DFT results

With r2SCAN+rVV10, we obtain for the interface between Ni (111) and ZnTiO3 (0001) an interface spacing of 2.00 Å.
Calculations on Lu0.8B0.2O1.5 on GaN with r2SCAN with hybrid band edges (remark: a learned potential made the glass; this method failed a lab check: barrier for electrons) yield a conduction band discontinuity (Lu0.8B0.2O1.5 minus GaN) of 1.99 eV.
With HSE06 with spin–orbit coupling, we obtain for the InP–InxAl1−xP (x = 0.8125) heterointerface, strained to InP (110) a conduction band offset ΔEc (positive if lower in InP) of 0.178 eV, a valence band offset ΔEv (positive if lower in In0.8125Al0.1875P) of 0.051 eV, a theoretical Eg(InP) of 1.384 eV and a theoretical Eg(In0.8125Al0.1875P) of 1.614 eV.
With DFT-r2SCAN, we obtain for the AlGaSb2 (001)/NbIr interface an interface energy of 0.36 J/m^2.
Calculations on the interface between Au (001) and Bi2O3 (010) with r2SCAN+rVV10 (remark: this method failed a lab check: a work of adhesion's change between two substrates) yield a reversible work per unit area to separate the interface into two free surfaces of 0.68 J/m^2, a work of adhesion Wad (at most 2γ_metal) of 0.68 J/m^2 and an angle of contact of 121 deg.
Calculations on the Ge (110)/Ta interface with DFT-r2SCAN yield an interface energy of 0.95 J/m^2.
Calculations on P213 RuGe(100) on R-3c AlF3(01-12) with r2SCAN+rVV10 yield a work per unit area to separate the interface into two free surfaces of 0.54 J/m^2, a minimum atom–atom distance between film and substrate of 2.25 Å and an interface dipole potential of 0.16 eV.
With r2SCAN+rVV10 with HSE06 band edges, we obtain for P42/mnm MgF2(110) on Pm-3m PbTiO3(100) a valence band offset ΔEv (positive if lower in PbTiO3) of -4.12 eV and a conduction band offset ΔEc (positive if lower in PbTiO3) of 2.80 eV.
With r2SCAN+rVV10, we obtain for the interface between Cd (0001) and MoO2 (010) (remark: this method failed its lab check) a reversible work per unit area to separate the interface into two free surfaces of 0.67 J/m^2 and a work of adhesion Wad (at most 2γ_metal) of 0.67 J/m^2.
With DFT-r2SCAN, we obtain for TiSi2 on AlAs(001) an interface energy of 1.51 J/m^2.
With r2SCAN+rVV10, we obtain for P6/mmm BaAg5(10-10) on F-43m GaSb(110) a minimum atom–atom distance between film and substrate of 2.84 Å and an interface dipole potential of -1.70 eV.
With DFT-r2SCAN, we obtain for a film of crystalline HfYN2 on HfSiO4 (remark: a learned potential made the glass) a work function of the separated electrode of 2.431 eV and a rigid work of separation of 1.813 J/m^2.
With DFT-r2SCAN, we obtain for a film of crystalline TaTi on Al2O3, interfacial oxygen 2 nm⁻² (remark: a learned potential made the glass) a work function of the separated electrode of 4.290 eV and a rigid work of separation of 3.568 J/m^2.
With r2SCAN with HSE06 band edges, we obtain for the β-Ga2O3 (010)/MoB interface (remark: this method failed its lab check) a Schottky barrier height for electrons of 0.46 eV and a Schottky barrier height for holes of 3.73 eV.
With r2SCAN with hybrid band edges, we obtain for Al0.5Ti0.5O1.5N0.17 on 4H-SiC (remark: a learned potential made the glass) a valence band discontinuity (barrier for holes from 4H-SiC into Al0.5Ti0.5O1.5N0.17) of 1.678 eV.
Calculations on the interface between Ir (111) and ScPO4 (100) with r2SCAN+rVV10 with HSE06 band edges yield a Schottky barrier height for electrons of 2.62 eV.
Calculations on In in place of Si at the interface of NiSi(010) on Si(001) (0.84×10¹⁴ per cm²) with DFT-r2SCAN (remark: an idealized interface; this method failed its lab check) yield an impurity energy at the interface relative to the Si interior of -1.21 eV, an energy of segregation to the interface from within NiSi of -0.61 eV and an n-SBH shift relative to the undoped interface of 0.04 eV.
Calculations on orthorhombic Sr3GeO (100) on cubic GaAs (110) with r2SCAN+rVV10 yield a work per unit area to separate the interface into two free surfaces of 1.13 J/m^2, a minimum atom–atom distance between film and substrate of 2.31 Å and an interface dipole potential of -2.60 eV.
With r2SCAN+rVV10 with HSE06 band edges, we obtain for tetragonal ScVO4 (100) grown on rhombohedral NaYS2 (0001) a valence band offset ΔEv (positive if lower in NaYS2) of -3.54 eV and a conduction band offset ΔEc (positive if lower in NaYS2) of -2.58 eV.
Calculations on hexagonal C (0001) deposited on cubic Ar (111) with r2SCAN+rVV10 with HSE06 band edges (remark: this method failed a lab check: a barrier's change between two metals on one substrate) yield a Schottky barrier height for electrons of 3.74 eV and a Schottky barrier height for holes of 6.67 eV.
Calculations on F-43m GaSb(110) on P63/m Si3N4(11-20) with r2SCAN+rVV10 with HSE06 band edges yield a valence band offset ΔEv (positive if lower in Si3N4) of 3.10 eV and a conduction band offset ΔEc (positive if lower in Si3N4) of -2.07 eV.
Calculations on the 4H-SiC (0001)/NbS interface with r2SCAN with HSE06 band edges (remark: this method failed its lab check) yield a Schottky barrier height for electrons of -0.48 eV and a Schottky barrier height for holes of 3.62 eV.
Calculations on monoclinic Al2O3 (100) on monolayer WSe2 with r2SCAN+rVV10 (remark: this method missed its lab check) yield a zero-frequency relative permittivity of the film's bulk crystal in the out-of-plane direction of 8.03 and a high-frequency relative permittivity ε∞ of the film's bulk crystal along the interface normal of 3.01.
With DFT-r2SCAN, we obtain for the AlGaAs2 (001)/ScSn2 interface an interface energy of 0.04 J/m^2.
Calculations on InAs0.8125Sb0.1875/Al0.375Ga0.625Sb on InAs(001) with HSE06 with spin–orbit coupling yield a conduction band offset ΔEc (positive if lower in InAs0.8125Sb0.1875) of 1.180 eV, a valence band offset ΔEv (positive if lower in Al0.375Ga0.625Sb) of -0.228 eV, a theoretical Eg(InAs0.8125Sb0.1875) of 0.112 eV and a theoretical Eg(Al0.375Ga0.625Sb) of 1.064 eV.
Calculations on the diamond (001)/La5Si3 interface with DFT-r2SCAN yield an interface energy of 3.45 J/m^2.
With r2SCAN+rVV10, we obtain for P63/mmc Os(10-10) on Immm Na2PtO2(011) a minimum atom–atom distance between film and substrate of 2.84 Å and an interface dipole potential of 2.93 eV.
Calculations on P21/c MoO2(010) on P63/mmc GaS(0001) with r2SCAN+rVV10 yield a minimum atom–atom distance between film and substrate of 3.06 Å and an interface dipole potential of 0.27 eV.
With r2SCAN+rVV10, we obtain for I4/mmm TaNi2(001) on Fm-3m Pt(100) a work per unit area to separate the interface into two free surfaces of 5.12 J/m^2, a minimum atom–atom distance between film and substrate of 2.38 Å and a work function difference (TaNi2 minus Pt) of -0.60 eV.
With r2SCAN+rVV10, we obtain for P21/c GeS2(001) on Pnma YF3(101) a work per unit area to separate the interface into two free surfaces of 0.25 J/m^2, a minimum atom–atom distance between film and substrate of 2.76 Å and an interface dipole potential of -0.22 eV.
Calculations on Sn incorporated on Ga or In sites at the In0.25Ga0.75As/GaAs(001) heterojunction interface (1.56×10¹⁴ per cm²) with DFT-r2SCAN yield an energy of segregation to the interface from within GaAs of -0.09 eV, an energy of segregation to the interface from within In0.25Ga0.75As of 0.07 eV and a partitioning energy (bulk In0.25Ga0.75As minus bulk GaAs) of -0.15 eV.
With DFT-r2SCAN, we obtain for Rh with Ge in solid solution (850 K) a GB segregation free energy of -0.598 eV, a GB segregation energy at the energetically preferred site of -0.888 eV and a volume change per solute atom of 0.306 Å3.